* In2GaAlSb4 (R3m, rhombohedral): GGA-PBE (remark: without LO-TO splitting) highest-frequency Γ mode without LO–TO splitting 300 1/cm